Calculated properties

With LAK, we obtain for a substitutional Y impurity at the Gd site in α-GdB3O6 (1 in 4) (remark: doubtful: it includes the strain energy of another functional's geometry) a substitution energy of -0.3 eV.